Relaxed structures from a DFT study of CoCp2 adsorbed on amorphous SiO2 with 4.1 Si-CH3 per nm²

They can include metastable forms and reference structures, such as a clean host or a free molecule. Learned potentials proposed many of the starting structures, and made any amorphous part.

A slab (C16CoH34O54Si29, net moment 1 μB), relaxed in r2SCAN+rVV10 with the first 34 atoms held:
134
Lattice="12.0481 0 0 -0.1842 12.0409 0 0 0 32" pbc="T T F"
H 6.495 8.504 5
H 1.397 2.37 5.221
H 5.891 4.253 5.189
H 11.44 11.547 5.236
O 0.269 11.591 5.618
O 0.771 2.226 5.933
O 8.161 3.645 6.092
H 10.633 4.226 6.212
Si 6.606 3.958 6.436
Si 6.571 8.685 6.449
Si 0.771 0.764 6.654
O 7.192 10.182 6.744
H 2.94 4.14 6.884
Si 9.444 3.98 7.027
O 5.941 2.668 7.147
O 7.549 7.546 7.092
O 5.076 8.57 7.086
O 2.237 0.405 7.21
O 6.488 5.182 7.481
O 9.145 0.083 7.704
O 11.695 0.874 7.784
O 9.067 5.368 7.81
O 3.884 10.753 7.875
O 9.703 2.679 7.951
Si 7.654 6.183 7.968
Si 7.948 10.878 8
Si 3.326 0.06 8.346
Si 10.2 1.178 8.301
Si 4.285 9.267 8.312
O 8.806 9.659 8.647
O 2.967 8.441 8.835
O 6.863 11.426 9.101
O 5.329 9.28 9.562
O 2.308 11.819 9.685
Si 2.991 4.307 8.338
O 2.983 5.901 8.485
O 4.47 1.165 8.662
Si 5.356 2.522 8.666
O 4.361 3.745 8.984
O 1.775 3.634 9.181
O 7.325 6.463 9.523
Si 2.849 7.033 9.6
O 6.515 2.643 9.813
O 10.328 1.079 9.902
Si 9.23 9.483 10.2
O 1.427 6.824 10.353
O 10.721 10.026 10.411
O 11.713 3.254 10.601
O 4.15 7.031 10.584
Si 1.282 3.343 10.7
O 9.038 7.976 10.722
Si 7.109 11.453 10.709
O 9.028 3.13 10.842
Si 4.98 8.402 10.918
Si 10.447 2.312 10.95
Si 7.569 2.417 11.027
Si 7.699 7.089 10.962
Si 2.029 0.327 11.128
O 7.901 0.847 11.057
O 8.228 10.373 11.09
O 1.99 1.961 11.222
O 0.336 11.872 11.334
O 6.423 7.967 11.517
O 1.645 4.601 11.693
Si 11.484 10.598 11.711
O 5.892 11.195 11.74
Si 1.164 6.163 11.819
O 3.962 9.252 11.848
O 8.047 5.972 12.054
O 0.404 9.373 12.13
O 2.789 11.67 12.252
O 10.755 1.734 12.419
O 11.705 6.231 12.429
O 7.049 2.733 12.541
O 1.945 7.2 12.823
O 10.434 11.147 12.835
Si 3.378 10.311 12.932
H 10.42 4.325 13.156
H 8.958 3.426 13.298
Si 1.165 8.566 13.31
Si 5.997 11.181 13.399
Si 10.307 0.593 13.483
Si 8.56 5.824 13.604
C 9.503 4.241 13.74
H 8.304 10.288 13.689
O 8.736 0.905 13.764
H 7.058 9.056 13.796
O 6.197 0.672 13.903
Si 7.36 1.787 13.873
O 2.266 9.592 13.875
O 4.565 10.659 13.944
Si 11.289 6.699 13.98
O 9.689 6.974 13.967
C 7.306 10.083 14.066
H 4.276 2.834 14.269
O 0.006 8.112 14.336
H 1.808 1.832 14.36
H 6.319 5.306 14.457
H 6.655 7.03 14.554
C 7.089 6.04 14.703
H 9.773 3.986 14.763
H 11.974 4.475 14.87
H 0.21 0.462 15.004
C 3.555 3.036 15.048
C 11.197 0.704 15.084
C 2.229 2.511 15.084
C 11.927 5.5 15.229
H 7.312 10.152 15.157
H 11.1 1.705 15.507
C 7.249 2.666 15.485
H 0.896 5.794 15.498
H 7.819 3.583 15.576
H 6.204 2.874 15.718
H 7.34 5.942 15.761
H 10.567 12.036 15.786
H 11.332 5.518 16.146
H 2.941 11.169 16.126
H 5.533 0.3 16.166
H 7.608 1.965 16.244
C 3.73 3.93 16.154
C 1.642 2.955 16.29
H 4.617 4.5 16.384
H 0.665 2.695 16.666
Co 3.344 1.929 16.791
C 4.762 0.441 16.906
C 2.567 3.846 16.944
C 3.296 11.847 16.886
H 2.394 4.353 17.881
C 2.748 0.321 17.972
C 4.867 1.241 18.087
H 1.72 0.097 18.213
H 5.719 1.831 18.386
C 3.605 1.215 18.716
H 3.321 1.759 19.604

A slab (C16CoH34O54Si29, net moment 1 μB), relaxed in r2SCAN+rVV10 with the first 34 atoms held:
134
Lattice="12.0481 0 0 -0.1842 12.0409 0 0 0 32" pbc="T T F"
H 6.495 8.504 5
H 1.397 2.37 5.221
H 5.891 4.253 5.189
H 11.44 11.547 5.236
O 0.269 11.591 5.618
O 0.771 2.226 5.933
O 8.161 3.645 6.092
H 10.633 4.226 6.212
Si 6.606 3.958 6.436
Si 6.571 8.685 6.449
Si 0.771 0.764 6.654
O 7.192 10.182 6.744
H 2.94 4.14 6.884
Si 9.444 3.98 7.027
O 5.941 2.668 7.147
O 7.549 7.546 7.092
O 5.076 8.57 7.086
O 2.237 0.405 7.21
O 6.488 5.182 7.481
O 9.145 0.083 7.704
O 11.695 0.874 7.784
O 9.067 5.368 7.81
O 3.884 10.753 7.875
O 9.703 2.679 7.951
Si 7.654 6.183 7.968
Si 7.948 10.878 8
Si 3.326 0.06 8.346
Si 10.2 1.178 8.301
Si 4.285 9.267 8.312
O 8.806 9.659 8.647
O 2.967 8.441 8.835
O 6.863 11.426 9.101
O 5.329 9.28 9.562
O 2.308 11.819 9.685
Si 2.991 4.307 8.338
O 2.983 5.901 8.484
O 4.47 1.165 8.662
Si 5.356 2.522 8.666
O 4.361 3.745 8.984
O 1.775 3.634 9.181
O 7.325 6.464 9.523
Si 2.849 7.033 9.6
O 6.515 2.644 9.813
O 10.329 1.078 9.902
Si 9.231 9.483 10.2
O 1.428 6.823 10.354
O 10.722 10.025 10.409
O 11.713 3.253 10.602
O 4.15 7.031 10.584
Si 1.282 3.343 10.701
O 9.038 7.976 10.722
Si 7.109 11.452 10.708
O 9.028 3.129 10.842
Si 4.981 8.402 10.918
Si 10.448 2.311 10.951
Si 7.569 2.417 11.027
Si 7.699 7.089 10.961
Si 2.03 0.327 11.128
O 7.9 0.847 11.057
O 8.229 10.374 11.09
O 1.991 1.961 11.222
O 0.337 11.872 11.334
O 6.424 7.967 11.517
O 1.645 4.601 11.694
Si 11.486 10.597 11.71
O 5.892 11.193 11.74
Si 1.165 6.163 11.82
O 3.962 9.251 11.848
O 8.048 5.971 12.052
O 0.406 9.373 12.128
O 2.789 11.67 12.252
O 10.756 1.732 12.42
O 11.705 6.232 12.429
O 7.05 2.733 12.541
O 1.945 7.2 12.824
O 10.436 11.145 12.835
Si 3.378 10.311 12.932
H 10.421 4.325 13.155
H 8.96 3.425 13.299
Si 1.165 8.566 13.31
Si 5.997 11.179 13.398
Si 10.306 0.591 13.483
Si 8.56 5.823 13.602
C 9.505 4.241 13.739
H 8.303 10.284 13.688
O 8.735 0.902 13.761
H 7.055 9.054 13.802
O 6.197 0.671 13.901
Si 7.361 1.786 13.872
O 2.266 9.592 13.875
O 4.565 10.658 13.944
Si 11.288 6.7 13.979
O 9.688 6.974 13.966
C 7.305 10.082 14.068
H 4.292 2.799 14.235
H 1.829 1.787 14.342
O 0.005 8.113 14.335
H 6.321 5.298 14.452
H 6.649 7.024 14.548
C 7.087 6.036 14.699
H 9.775 3.987 14.762
H 11.975 4.477 14.87
H 0.206 0.466 15.009
C 3.572 3.011 15.012
C 11.192 0.7 15.086
C 2.245 2.478 15.057
C 11.926 5.502 15.229
H 7.314 10.156 15.158
H 11.085 1.698 15.515
C 7.254 2.662 15.485
H 0.894 5.797 15.498
H 7.82 3.582 15.574
H 6.209 2.865 15.724
H 7.335 5.94 15.758
H 10.564 12.026 15.783
C 3.741 3.921 16.101
H 11.33 5.518 16.145
H 2.944 11.16 16.138
H 5.542 0.28 16.16
H 7.621 1.962 16.242
C 1.651 2.942 16.25
H 4.625 4.499 16.324
H 0.675 2.684 16.628
Co 3.36 1.924 16.768
C 4.774 0.434 16.901
C 2.581 3.833 16.898
C 3.302 11.846 16.891
H 2.406 4.35 17.829
C 2.761 0.325 17.976
C 4.885 1.245 18.069
H 1.733 0.106 18.222
H 5.739 1.836 18.36
C 3.618 1.236 18.695
H 3.339 1.795 19.576
